First-principles data

Formula, System, Functional, Remark, Result
Si(100)-(2×1) surface with one OH and one H per dimer and all OH groups aligned on one side of the row, "reaction Si-H* + MoCl5 → Si-Cl* + MoHCl4 at a full inhibitor layer of (dimethylamino)trimethylsilane (bound by SiMe3(NMe2) + H* → SiC3H9* + C2H7N; 3.4 per nm²), less one molecule per cell,, 1.18 nm² cell", r2SCAN+rVV10, an unconfirmed saddle, reacting Si-Cl distance at the transition state 3.50 Å; reacting Mo-H distance at the transition state 2.12 Å; reacting Si-H distance at the transition state 1.53 Å; reacting Mo-Cl distance at the transition state 2.29 Å
a-SiO2 with a surface OH coverage of 4.1 per nm², "reaction O-[C10H23Si]* + HfCl4 → O-HfCl3* + [C10H23Si]Cl at a full inhibitor layer of (dimethylamino)dimethyl(octyl)silane (bound by SiMe2(nOct)(NMe2) + H* → SiC10H23* + C2H7N; 2.8 per nm²), 1.45 nm² cell", r2SCAN+rVV10, an unconfirmed saddle; one patch of a glass that a learned potential made; the slab has a lower form, reacting Si-Cl distance at the transition state 2.36 Å; reacting Hf-O distance at the transition state 2.17 Å; reacting Si-O distance at the transition state 2.22 Å; reacting Hf-Cl distance at the transition state 2.46 Å
bare TiN(100), "reaction Si2Cl6 → Si(SiCl3)Cl2* + Cl* at a full inhibitor layer of aniline (bound by aniline → C6H6N* + ½ H2; 4.5 per nm²), 1.78 nm² cell", r2SCAN+rVV10, -, reacting Si-Cl distance at the transition state 2.44 Å; reacting Cl-Ti distance at the transition state 3.17 Å
"amorphous WO3 slab with a surface OH density of 4.1 per nm², modeling the native oxide on tungsten", "reaction O-[C5H13O2Si]* + MoO2Cl2 → O-MoO2Cl* + [C5H13O2Si]Cl at a full inhibitor layer of trimethoxy(propyl)silane (bound by Si(nPr)(OMe)3 + H* → SiC5H13O2* + CH4O; 2.0 per nm²), 1.46 nm² cell", r2SCAN+rVV10, an unconfirmed saddle; one patch of a glass that a learned potential made, reacting Si-Cl distance at the transition state 3.13 Å; reacting Mo-O distance at the transition state 2.67 Å; reacting Si-O distance at the transition state 2.06 Å; reacting Mo-Cl distance at the transition state 2.43 Å
hydroxyl-covered wurtzite ZnO(0001) (bridging OH coverage 5.6 nm⁻²), "reaction O-[C3H9Si]* + HfCl4 → O-HfCl3* + [C3H9Si]Cl at a full inhibitor layer of (dimethylamino)trimethylsilane (bound by SiMe3(NMe2) + H* → SiC3H9* + C2H7N; 2.8 per nm²), 1.44 nm² cell", r2SCAN+rVV10, the polar slab has an unscreened field, reacting Si-Cl distance at the transition state 2.88 Å; reacting Hf-O distance at the transition state 2.00 Å; reacting Si-O distance at the transition state 2.14 Å; reacting Hf-Cl distance at the transition state 2.43 Å
a-TiO2 with a surface OH coverage of 4.1 per nm², "reaction O-[C3H9Si]* + TiCl4 → O-TiCl3* + [C3H9Si]Cl at a full inhibitor layer of (dimethylamino)trimethylsilane (bound by SiMe3(NMe2) + H* → SiC3H9* + C2H7N; 3.4 per nm²), 1.46 nm² cell", r2SCAN+rVV10, one patch of a glass that a learned potential made, reacting Si-Cl distance at the transition state 2.39 Å; reacting Ti-O distance at the transition state 1.89 Å; reacting Si-O distance at the transition state 2.05 Å; reacting Ti-Cl distance at the transition state 2.45 Å
amorphous MoO3 with 4.1 OH per nm² (a model of molybdenum's native oxide), "reaction O-[C4H12NSi]* + MoCl5 → O-MoCl4* + [C4H12NSi]Cl at a full inhibitor layer of bis(dimethylamino)dimethylsilane (bound by SiMe2(NMe2)2 + H* → SiC4H12N* + C2H7N; 2.0 per nm²), 1.46 nm² cell", r2SCAN+rVV10, one patch of a glass that a learned potential made, reacting Si-Cl distance at the transition state 2.23 Å; reacting Mo-O distance at the transition state 1.89 Å; reacting Si-O distance at the transition state 2.00 Å; reacting Mo-Cl distance at the transition state 2.62 Å
"HfO2(-111) (monoclinic, hydroxylated, terminal OH 2.3/nm², bridging OH 2.3/nm²)", "reaction O-[C3H9Si]* + MoCl5 → O-MoCl4* + [C3H9Si]Cl at a full inhibitor layer of (dimethylamino)trimethylsilane (bound by SiMe3(NMe2) + H* → SiC3H9* + C2H7N; 3.1 per nm²), less one molecule per cell,, 1.31 nm² cell", r2SCAN+rVV10, other bonds change too; the reference layer relaxed to a lower form, reacting Si-Cl distance at the transition state 2.35 Å; reacting Mo-O distance at the transition state 1.80 Å; reacting Si-O distance at the transition state 1.89 Å; reacting Mo-Cl distance at the transition state 2.52 Å